{"formula": "rock-salt RaSe", "sg": "Fm-3m, #225", "xc": "r²SCAN+rVV10", "formation energy from the elements [eV atom⁻¹]": -2.25}
{"formula": "calcium rhodium phosphide CaRhP", "sg": "Pnma, #62", "xc": "r²SCAN", "formation energy from the elements [eV atom⁻¹]": -1.05}
{"formula": "Cd8Te7Cl2", "sg": "Cm", "xc": "r²SCAN+rVV10", "formation energy from the elements [eV atom⁻¹]": -0.62}
{"formula": "barium copper mercury oxide Ba2Cu2HgO4", "sg": "C2/m, #12", "xc": "r²SCAN", "formation energy from the elements [eV atom⁻¹]": -1.55}
{"formula": "(H3O)PbI3", "sg": "P63, #173", "xc": "r²SCAN", "formation energy from the elements [eV atom⁻¹]": -0.70}
{"formula": "silver tantalum fluoride AgTaF6", "sg": "R-3, #148", "xc": "r²SCAN", "formation energy from the elements [eV atom⁻¹]": -2.96}
{"formula": "ZrNBr", "sg": "P4/nmm, #129", "xc": "r²SCAN+rVV10", "formation energy from the elements [eV atom⁻¹]": -1.80}
{"formula": "MgNi2Be3 intermetallic", "sg": "P6/mmm, #191", "xc": "r²SCAN", "formation energy from the elements [eV atom⁻¹]": -0.24}
{"formula": "Ta2BSe2", "sg": "P-3m1, #164", "xc": "r²SCAN+D4", "formation energy from the elements [eV atom⁻¹]": -0.92}
{"formula": "vacancy-ordered double perovskite Cs2TeBr6", "sg": "Fm-3m", "xc": "r²SCAN+rVV10", "formation energy from the elements [eV atom⁻¹]": -1.25}
{"formula": "strontium platinum arsenide SrPtAs", "sg": "P-6m2, #187", "xc": "r²SCAN+rVV10", "formation energy from the elements [eV atom⁻¹]": -1.14}
{"formula": "Na5Li2Hg intermetallic", "sg": "Pmma, #51", "xc": "r²SCAN", "formation energy from the elements [eV atom⁻¹]": -0.07}
{"formula": "natroxalate (Na2C2O4)", "xc": "r²SCAN", "formation energy from the elements [eV atom⁻¹]": -1.65, "experimental value": "formation enthalpy -1318 kJ/mol (298 K)"}
{"formula": "Ba2NF", "sg": "P-3m1", "xc": "r²SCAN", "formation energy from the elements [eV atom⁻¹]": -1.97}
{"formula": "Li2SrGeS4", "sg": "I-42m, #121", "xc": "r²SCAN", "formation energy from the elements [eV atom⁻¹]": -1.44}
{"formula": "HgSi2O4", "sg": "Imma, #74", "xc": "PBE", "formation energy from the elements [eV atom⁻¹]": -2.34}
{"formula": "Li2Th(CN2)3", "sg": "P63/mcm, #193", "xc": "r²SCAN", "formation energy from the elements [eV atom⁻¹]": -0.73}
{"formula": "PtTeSe", "sg": "P3m1", "xc": "r²SCAN+rVV10", "formation energy from the elements [eV atom⁻¹]": -0.42}
{"formula": "titanium tungsten nickel boride TiW2NiB3", "sg": "Cmc21, #36", "xc": "r²SCAN+rVV10", "formation energy from the elements [eV atom⁻¹]": -0.65}
{"formula": "indium chloride InCl3", "sg": "C2/m, #12", "xc": "r²SCAN+rVV10", "formation energy from the elements [eV atom⁻¹]": -1.46, "experimental value": "formation enthalpy -537 kJ/mol, or -1.39 eV/atom (298 K)"}
{"formula": "NbGeSb", "sg": "P4/nmm, #129", "xc": "r²SCAN", "formation energy from the elements [eV atom⁻¹]": -0.37}
{"formula": "BaB2C4", "sg": "Ama2, #40", "xc": "r²SCAN", "formation energy from the elements [eV atom⁻¹]": -0.30}
{"formula": "SnCN2", "sg": "Pna21, #33", "xc": "r²SCAN", "formation energy from the elements [eV atom⁻¹]": 0.12}
{"formula": "LiPdCuBe", "sg": "P4/nmm", "xc": "PBEsol", "formation energy from the elements [eV atom⁻¹]": -0.33}